Task: estimate the RPBE//rev-vdW-DF2 result for CH3I adsorbed on Mo(321) (remark: the same calculation in rev-vdW-DF2 missed its lab check on binding energies).
Answer: harmonic free energy of adsorption at 10 Pa (200 °C) 0.45 eV, harmonic free energy of adsorption at 10 Pa (300 °C) 0.67 eV and harmonic free energy of adsorption at 10 Pa (400 °C) 0.89 eV

Q: What does r²SCAN+rVV10//rev-vdW-DF2 give for CH3OH adsorbed on Si-terminated NbSi2(10-12) (remark: the same calculation in rev-vdW-DF2 missed its lab check on binding energies)?
A: The harmonic free energy of adsorption at 10 Pa (200 °C) is 0.51 eV, the harmonic free energy of adsorption at 10 Pa (300 °C) is 0.74 eV and the harmonic free energy of adsorption at 10 Pa (400 °C) is 0.97 eV.

Task: estimate the optB88-vdW//rev-vdW-DF2 result for HF on the Mo/Si-terminated (110) surface of tetragonal MoSi2 (remark: the same calculation in rev-vdW-DF2 missed its lab check on binding energies).
Answer: harmonic free energy of adsorption at 10 Pa (200 °C) 0.62 eV, harmonic free energy of adsorption at 10 Pa (300 °C) 0.82 eV and harmonic free energy of adsorption at 10 Pa (400 °C) 1.02 eV

Q: What does r²SCAN+rVV10//rev-vdW-DF2 give for CH3Cl adsorbed on Ir(111) (remark: the same calculation in rev-vdW-DF2 missed its lab check on binding energies)?
A: The harmonic free energy of adsorption at 10 Pa (200 °C) is 0.36 eV, the harmonic free energy of adsorption at 10 Pa (300 °C) is 0.58 eV and the harmonic free energy of adsorption at 10 Pa (400 °C) is 0.80 eV.